Simulation summary

Na2MgSeS in I212121 | PBEsol | mean atomic volume 26.0 Å³/atom
NbC in P6̄m2 | PBE | density of states N(E) averaged over approximately EF ± 0.4 eV 0.743 states/eV per atom
AlBNP in P3m1, (112̄0) surface, 4.8 Å film | rev-vdW-DF2 (remark: doubtful: it includes the strain energy of another functional's geometry) | surface energy per unit area 1.60 J/m^2
rock-salt TiN in Fm-3m | r2SCAN | computed electronic band gap 0.00 eV [experiment: band gap 0 eV (rock-salt (B1), a metal, no gap)]
WTaS₃Te in P3m1, Cl replacing S (Cl_S) (site 3 of 3), 8.33% Cl | r2SCAN+rVV10 | density of states N(E) averaged over approximately EF ± 0.4 eV 0.285 states/eV per atom
BAl2P2As in Imm2, (100) surface, 7.3 Å film | PBE | ionization energy 5.53 eV
Sc4InN5 in I4/mmm | r2SCAN | cell parameter a 3.200 Å | lattice constant c 22.74 Å | density 5.199 g/cm3 | mean nearest-neighbor separation 2.235 Å | separation of the closest pair of atoms 2.211 Å
cubic BaZrO3 in Pm-3m, Ca substituting for Ba, 1 in 7 | LDA | energy of substitution 0.71 eV
SrCu2Sb2 in P4/nmm | LDA | density of states N(E) averaged over approximately EF ± 0.4 eV 0.298 states/eV per atom
tetragonal ZnF₂, Au replacing Zn (Au_Zn), 1 in 8 | PBEsol (remark: doubtful: it includes the strain energy of another functional's geometry) | energy of substitution 5.47 eV
Ga3AlN4 in P3m1, Ge substituting for Al, 1 in 4 | PET-OMat-S (machine-learned potential) | energy of substitution 3.21 eV
Al₆GaYIn₄N₁₂ in P1 | r2SCAN (remark: doubtful: it includes the strain energy of another functional's geometry) | alloy formation enthalpy from the Cm parent compounds In₂GaAl₃N₆ and In₂YAl₃N₆ -0.423 meV per atom
Pt₃TeSSe₄ in Cm | rev-vdW-DF2 | density of states N(E) averaged over approximately EF ± 0.4 eV 0.278 states/eV per atom
PbZnNP in P3m1, (112̄0) surface, 3.8 Å film | rVV10 (remark: doubtful: it includes the strain energy of another functional's geometry) | surface energy per unit area 0.61 J/m^2
Sn2Ge3S2Te3 in Cm, (010) surface, 6.2 Å film | HSE06@PBE | ionization energy 4.57 eV
t-ZrO₂, (100) surface, 9.1 Å film | r2SCAN | computed direct gap Eg,dir 3.542 eV [experiment: ZrO2 (tetragonal, P42/nmc): smallest direct gap 5.87 eV (film, nanostructure, 5 nm layers in Al2O3 nanolaminate, Al2O3 absorption subtracted, optical transmission and reflection)]
Ba₆N₂AsP in Fm3̄m | LDA (remark: doubtful: it includes the strain energy of another functional's geometry) | alloy formation enthalpy from the Pm3̄m parent compounds Ba₃NAs and Ba₃NP 0.402 meV per atom
ZnCa₂N₂ in I4/mmm, neutral Zn vacancy (V_Zn), 25-atom cell, from the pure elements | LDA (remark: doubtful: it includes the strain energy of another functional's geometry) | ΔEf 3.85 eV
ordered Ba₀.₇₅Sr₀.₂₅SnO₃ in P4̄2m | rigid-ion Morse (force field) (remark: doubtful) | mean atomic volume 13.9 Å³/atom
Hf2Ge in I4/mcm, under -2% of biaxial strain in the (001) plane | PBE | cell parameter a 6.499 Å | lattice constant c 5.378 Å [experiment: unstrained Hf2Ge (CuAl2 type, I4/mcm): a = 6.58, c = 5.37 Å]
ZnS in I4̄m2, neutral Zn vacancy (V_Zn), under -1.5% of biaxial strain in the (001) plane, 32-atom cell, Zn-rich | PET-OMat-S+D3(BJ) (machine-learned potential) | ΔEf 4.20 eV
Be2CdZnTeSe3 in Cm | revPBE+D3 | mean atomic volume 22.1 Å³/atom
NbTi₃CN₃ in Cm, (010) surface, 7.5 Å film | WC | density of states N(E) averaged over approximately EF ± 0.2 eV 0.460 states/eV per atom
VNbSnS₆ in Cm | rev-vdW-DF2 (remark: doubtful: it includes the strain energy of another functional's geometry) | formation energy from the elements -0.85 eV atom⁻¹